PBEsol on rescaled r²SCAN geometries run on V (space group Im-3m), F trapped at a vacancy, vacancies in equilibrium, under 1 bar of F2, if no compound forms (remark: not checked against measurements; run without spin, though r2SCAN would give the crystal moments; beyond the dilute limit, so only a formal value) finished: common logarithm of the equilibrium F-to-host atom ratio in solid solution at 100 °C = 8.5, common logarithm of the equilibrium F-to-host atom ratio in solid solution at 400 °C = 3.2, common logarithm of the equilibrium F-to-host atom ratio in solid solution at 800 °C = 0.7
PBEsol with a finer k-mesh on r²SCAN+rVV10 geometries run on shorted metal-ferroelectric-metal structure of Pca2_1 Hf0.5Zr0.5O2(111) with Ru(0001) as top and bottom electrodes, 6 cation planes thick, ordered alloy, hcp Ru strained to fit the film, abrupt single-domain model, polarization counted from cubic fluorite, with Hf in place of all the outermost cations at its top interface (remark: not checked against measurements) finished: areal energy difference ΔE/A (polarised up minus polarised down) = -0.01 J/m²
LAK on r²SCAN geometries run on amorphous In-Ga oxide (In:Ga = 1:2), O atom (of those within 4 Å) whose 1s level changes most at an O vacancy holding one H (charge +1) (remark: such values missed their lab check; a learned potential made the glass; some sites aren't minima in HSE06; some sites include a lasting rearrangement of the glass) finished: average absolute ¹⁷O quadrupole coupling constant C_Q for the 3 sites where O is bonded to 2 In and 2 Ga = 2.31 MHz, average absolute ¹⁷O quadrupole coupling constant C_Q for the 11 sites where O is bonded to 1 In and 2 Ga = 4.80 MHz
HSE06 hybrid DFT run on C_O + H near the interface of amorphous Al2O3 on amorphous InGaZnO4, 0.1 Å into the amorphous InGaZnO4 from interface 2 (remark: one site in one model; its depth differs with its charge) finished: net spin polarization N↑ − N↓ in charge state +2 = 1 μ_B, maximum on-site spin moment from Hirshfeld partitioning, on C, charge state +2 = 0.42 μ_B
r²SCAN with a full core hole run on a-In–Ga–Zn–O with cation ratio In:Ga:Zn = 1:2:1, O atom (neighbours Ga at 1.95 Å (which has 4 O), Zn at 2.07 Å (3 O), Zn at 2.09 Å (5 O), In at 2.11 Å (4 O); 2.42 Å from the defect) at an O vacancy (charge 0; the missing O was bonded to 1 In, 1 Ga and 1 Zn; nearest metals Ga at 1.6 Å, Zn at 1.8 Å, In at 2.5 Å, Zn at 3.2 Å and Ga at 3.3 Å), 1 eV broadening, energy scale calibrated to ZnO's measured peak (remark: not checked against measurements; a learned potential made the glass) finished: peak absorption cross section at the oxygen K edge (1st peak out of 3) = 0.39 Mb, σ_abs at O K-edge peak 2 of 3 = 1.41 Mb, σ_peak (O K-edge XAS, peak 3 of 3) = 0.54 Mb
DLPNO-CCSD(T)/CBS//B3LYP-D4 plus ωB97M-V/SMD solvation run on Si–N bond cleavage in Si(OH)3-NHSiH3 (silicon nitride cluster model) via acid hydrolysis with aqueous H3O⁺, no further explicit waters, etchant at 1 mol/L, associative path (remark: this method missed its lab check; with so few waters the barrier may be far off; ωB97M-V's Si-N barriers are far below those from measured etch rates) finished: free energy of activation ΔG_act (25 °C, max. rise from reactants or any prior minimum) = 57.0 kJ/mol, log₁₀(k_TST/s⁻¹) per bond (25 °C, [etchant] = 1 M) = 2.8
r²SCAN with semicore states run on amorphous In-Zn mixed oxide with a molar In-to-Zn ratio of 1:5, Zn atom (bonded to 4 O at 1.92 to 2.07 Å) (the lower in coupling of 2 such), defect-free, quenched sample 6 (remark: such values missed their lab check; a learned potential made the glass) finished: electric quadrupole interaction constant C_Q(⁶⁷Zn) = 17.5 MHz
r²SCAN on HSE06 geometries run on c-indium sesquioxide, Bi substitutional on In, charge +1, spin 1/2, on the In site with 6 O at a mean 2.19 Å, about C2 symmetry, nucleus: In with 6 O at 2.11 to 2.26 Å, 3.44 Å from the atom with the most spin, mean of 2 alike (remark: the isotropic part lacks core polarization) finished: Fermi contact hyperfine parameter a of ¹¹⁵In = -10.6 MHz, ¹¹⁵In dipolar hyperfine coupling T (A∥ = A_iso + 2T) = -0.47 MHz
r²SCAN molecular dynamics run on ordered In0.5Ga0.5As, In PKA, CuAu-ordered zinc blende structure, bonded to 4 As, 144-atom cell at 0 K, kicked along [1 0.68 -0.52], 62° from pointing at a bonded neighbour, on a line that passes 1.3 Å from the As atom 4.7 Å ahead, one trajectory after a recoil of 10.9 eV finished: potential energy increase ΔU with respect to the ideal lattice after 7.84 fs = 0.36 eV, potential energy increase ΔU with respect to the ideal lattice after 10.51 fs = 0.58 eV, potential energy increase ΔU with respect to the ideal lattice after 15.95 fs = 1.08 eV, potential energy increase ΔU with respect to the ideal lattice after 24.42 fs = 1.78 eV, potential energy increase ΔU with respect to the ideal lattice after 33.28 fs = 2.36 eV, potential energy increase ΔU with respect to the ideal lattice after 49.07 fs = 3.53 eV
r²SCAN+rVV10 run on perovskite SrZrO3 with 1 substitutional Zn_Zr and 1 V_O in 8 formula units, lowest arrangement found, stress-free, space group P1 (remark: not checked against measurements) finished: maximum oxygen offset with respect to its site in the ideal structure = 0.51 angstrom
r²SCAN+rVV10 run on Si0.5Ge0.5(100) dimer row with OH on Si and H on Ge in every dimer, alternating side to side, band of the Ge-H stretch of GeH bonded to Ge and two Si (one mode per cell) at the reacting site after the step O-H* + SiMe3(NMe2) → O-SiMe3* + HNMe2, 1.2 nm² cell (remark: one random arrangement of the alloy; the product may have lower forms) finished: mean bond distance of the stretching bonds = 1.542 angstrom, bond-parallel Cartesian force constant k_∥ between the two bonded atoms = 14.8 eV/Å²
r²SCAN+rVV10 run on α-cristobalite SiO2(101) surface with 4.9 single silanol groups/nm², reaction Y-O-H* + ZnEt2 → Y-O-ZnEt* + C2H6 (next cycle's ligand exchange; following O-H* + YCp3 → O-Y(C5H5)2* + CpH and then O-Y(C5H5)2* + H2O → O-Y(C5H5)(OH)* + CpH and then O-Y(C5H5)(OH)* + H2O → O-Y(OH)2* + CpH; the grafted Y is bonded to three O and one OH of the surface), 1.63 nm² cell (remark: a surface group had already gained or lost an atom, unlike in the equation; the reference surface relaxed to a lower form; the starting fragment isn't quite the equation's) finished: top of the slab's occupied states referenced to vacuum after the step once any gaseous product has left = -6.41 eV, lowest unoccupied eigenvalue of the final-state slab (E_vac = 0, any gas-phase product removed) = -1.45 eV, change in outward dipole moment per cell from the pre-reaction to the post-reaction surface (any gaseous product removed) = -0.20 e Å
r2SCAN meta-GGA run on hexagonal lanthanum(III) oxide (space group P-3m1, trigonal), Cr substitutional on La, charge +3 finished: average partial charge from Bader analysis of 2 oxygen atoms 1.6 Å away from the defect center = -0.94 e, Bader charge of one O atom 1.7 Å from the defect center (lower value of the 2 types at that distance) = -1.06 e, Bader charge on a single O atom at 1.7 Å from the defect centre, the higher of 2 distinct values there = -0.94 e, average partial charge from Bader analysis of 2 lanthanum atoms 3.5 Å away from the defect center = 2.08 e, net Bader charge of one oxygen atom located 3.5 Å from the centre of the defect = -1.38 e, average partial charge from Bader analysis of 2 oxygen atoms 3.6 Å away from the defect center = -1.38 e
r²SCAN+rVV10 run on BCl3 on a clean Si(111) slab with a (2×2) adatom–rest-atom structure, coverage 0.65 per nm², intact (remark: this method missed its lab check; at best metastable, as a reacted form is lower in r2SCAN+rVV10) finished: adsorbate binding energy E_b (more negative = stronger binding) = -1.40 eV
r2SCAN meta-GGA run on Co_i in amorphous Zn2SiO4, Fermi level at mid-gap (remark: not checked against measurements; a learned potential made the glass) finished: thermodynamically stable charge state = 2 e
r²SCAN+rVV10//rev-vdW-DF2 run on elementary step AlH(CH3)2* → AlH(CH3)* + CH3* over Al/Cu-terminated η2-CuAl(001) with lattice axes ordered b < c < a (remark: this method puts whole depositions too far uphill) finished: surface reaction energy ΔE, each adsorbate in its own cell = -0.08 eV
RPBE on r²SCAN geometries run on RuTi (space group Pm-3m, cubic), vacancy-assisted Cd migration, on Ti's site, paired with a vacancy of Ti, rich limits set by the pure elements or spontaneous vacancies, ignoring other compounds (remark: the same calculation in r2SCAN missed its lab check; may not be converged with the cell's size; an upper bound; diffusion in real samples may be far faster) finished: activation energy for diffusion including vacancy formation in the ruthenium-rich limit = 4.51 eV, activation energy for diffusion including vacancy formation in the titanium-rich limit = 5.99 eV
rev-vdW-DF2 run on clean Ta(110), ordered monolayer of the phosphonic acid C12H11O3P (R-PO(OH)2 → RPO3H* + ½ H2, R = biphenyl-4-yl), 3.72 molecules per nm², 2 per cell finished: mean molecule–substrate bond count = 2.5 per molecule, average length of the bonds between the molecule's oxygen and surface tantalum = 2.19 angstrom
r²SCAN+rVV10//rev-vdW-DF2 run on dissociation of adsorbed SiH3CH3 into SiH2CH3* and H* on Si-terminated TaSi2(10-12) bearing 3.9 N(CH3)2 per nm², 1.53 nm² cell (remark: not checked against measurements; an adsorbed state may be short-lived; the surface itself rearranges) finished: surface reaction energy ΔE, each adsorbate in its own cell = -1.06 eV
rev-vdW-DF2//r²SCAN+rVV10 run on monoclinic HfO2(001) hydroxylated to 7.6 bridging OH/nm², reaction O-AlMe2* + H2O → O-AlMe(OH)* + CH4 (co-reactant's ligand exchange; following O-H* + AlMe3 → O-AlMe2* + CH4; the grafted Al is bonded to two O and one OH of the surface), 1.06 nm² cell (remark: not checked against measurements) finished: ΔE_ads of the pre-reaction complex (negative when bound) = -0.98 eV, ΔE from infinitely separated reactants to infinitely separated products = -1.50 eV, overall reaction energy at the most favourable site found (isolated reactants → isolated products) = -2.47 eV, relative energy of the adsorbed product state before desorption (separated reactants = 0) = -1.71 eV, energy of desorption of the volatile reaction product = 0.21 eV
RPBE//rev-vdW-DF2 run on the reaction AlH* → Al* + H* on Ni(111) (remark: the saddle is mainly another motion than the bond's breaking) finished: intrinsic activation energy of the surface step, from the adsorbed reactant = 0.82 eV
ωB97X-D3(BJ) run on gas-phase TS for protolytic formation of Ti(CH3O)(CH3)Cl2 from Ti(CH3)Cl3 and CH3OH with release of HCl, singlet path finished: r_Ti–Cl (breaking bond) = 2.74 angstrom, Mayer bond order for the Ti-Cl bond being cleaved = 0.43, r_H–O (breaking bond) = 1.33 angstrom, Mayer bond order for the H-O bond being cleaved = 0.27, bond-forming Ti···O distance = 1.88 angstrom, Ti–O Mayer bond order (forming bond) = 0.73
r2SCAN meta-GGA run on single-layer AgGaP2S6 with the CuInP2S6 structure, relaxed from a polar start (remark: not checked against measurements; it has no polar well) finished: lattice parameter a = 6.074 angstrom, thickness from atomic positions (z_max − z_min) = 3.27 angstrom, step in the planar-averaged electrostatic potential, upper vacuum minus lower = 0.001 V
r²SCAN+rVV10//rev-vdW-DF2 run on surface reaction MoBr4* + SiI3* → MoBr3* + SiBrI3* on an Si-terminated (10-11) slab of hexagonal MoSi2 (remark: the same calculation in rev-vdW-DF2 missed its lab check; the surface itself rearranges; an adsorbate has partly split; close to its periodic image, so may depend on the cell's size; the path's real top is probably higher; only an estimate, as no saddle converged; further bonds break past the saddle) finished: activation barrier with respect to the separately adsorbed reactants = 1.13 eV
DFT (PBEsol) run on B segregated to the coincidence interface between Ir(111) and N-terminated wurtzite AlN(000-1), one solute atom per 0.77 nm², matched at 4:3 surface cells, rotated by 30°, AlN strained by 1% and 1% (remark: the same calculation in r2SCAN missed its lab check; an idealized interface, with no sites tried inside the AlN; the fracture surfaces are metastable) finished: Δ(2γ_int) per solute atom in the Rice-Wang model, solute on the Ir fracture surface (negative = embrittling) = -0.60 eV
PBEsol ΔSCF on r²SCAN+rVV10 geometries run on bare, distorted (100) surface of cubic TaN, Ti atom (bonded to 4 Cl, and to N and 2 Ta of the surface) of intact adsorbed TiCl4, coverage 0.65 per nm² (remark: not checked against measurements; the thin slab distorts; the surface is metastable, as it has a lower form; the slab is probably too thin, so it may be 0.4 eV off; less sure for a transition metal in a compound) finished: XPS chemical shift of Ti 2p3/2 vs. Ti bonded to 4 Cl in TiCl4(g) (adsorbate-free surface work function added) = -6.56 eV
PBEsol ΔSCF on r²SCAN+rVV10 geometries run on bare NiSi(010), in the setting Pnma, whose b is the shortest axis, O atom (bonded to C and Ti) of intact adsorbed Ti(OMe)4, coverage 0.89 per nm² (remark: not checked against measurements; the thin slab distorts; the surface is metastable, as it has a lower form; partly dissociated, with a bond stretched by over 18%) finished: core-level O 1s binding-energy shift (relative to O bonded to C and Ti in gaseous Ti(OMe)4, after adding the adsorbate-free surface's work function) = -0.29 eV
HSE06 hybrid DFT run on near-interface arsenic vacancy in the HfO2/Ga-terminated GaAs(001) stack, 4.7 Å into the GaAs from interface 1, the upper cation-terminated (001) face of GaAs against HfO2, at a site bonded to 4 Ga, Fermi level at the VBM of GaAs, against grey As (remark: one site in one model; the defect moves or rebonds away from this site; not converged with the cell's size; not checked against measurements) finished: defect formation energy E_f for q = -2 = 5.58 eV
optB88-vdW on rev-vdW-DF2 geometries run on bare WC(0001), ending in W, ordered monolayer of the carboxylic acid C7H6O2 (R-COOH → RCOO* + ½ H2, R = phenyl), 3.9 molecules per nm², 2 per cell (remark: not checked against measurements; noisy by about 0.05 eV) finished: WF of the uncoated surface = 5.10 eV
r2SCAN meta-GGA run on amorphous In-Zn mixed oxide with a molar In-to-Zn ratio of 2:1, In atom (bonded to 6 O; 3.49 Å from the defect) at an O vacancy with one H 3.3 Å away (charge -1; as H on metal; the missing O was bonded to 3 In and 1 Zn; the metals nearest to the vacant site are In at 1.8 Å, In at 1.9 Å, In at 2.0 Å, In at 3.4 Å and In at 3.5 Å) (remark: not checked against measurements; a learned potential made the glass; metals trap two of the electrons, and in HSE06 such forms are almost never as stable as charge +1; without the cell's charged background, about 0.2 eV higher per unit of positive charge; with the core hole its sign may differ) finished: initial-state In 1s core-level binding energy shift relative to the In average in the defect-free film = 0.13 eV, initial-state ΔBE(In 1s) vs. the same atom without the defect = 0.19 eV
PBEsol on rescaled r²SCAN geometries run on Ti2CN (space group I41/amd), interstitial B, under 1 bar each of B2H6 and H2, if no compound forms (remark: not checked against measurements) finished: common logarithm of the equilibrium B-to-host atom ratio in solid solution at 100 °C = -37.8, common logarithm of the equilibrium B-to-host atom ratio in solid solution at 400 °C = -18.7, common logarithm of the equilibrium B-to-host atom ratio in solid solution at 800 °C = -9.7
r2SCAN meta-GGA run on aluminium nitride, N self-interstitial neighboring the N self-interstitial, charge +2, Cs symmetry, local vibrational mode: the highest of 4, shared by the defect's N and N finished: KE(N)/KE(mode) for one of the defect's two N atoms = 0.53, proportion of the vibrational mode's kinetic energy carried by the other atom of the defect's N pair = 0.42, mode kinetic energy fraction on N at 1.34 Å from the defect's N = 0.04, inclination to the c axis of the motion of one atom of the defect's nitrogen pair = 14 degrees